First-principles data

Compound, Space group, Case, Functional, Remark, Separation of the titanium–nitrogen neighbours most extended by the load at 12% applied compressive strain [Å]
TiN (titanium nitride), "Fm-3m, cubic", "under uniaxial compression along [100], all other stress components relaxed", r²SCAN, past the first instability in r2SCAN, 2.175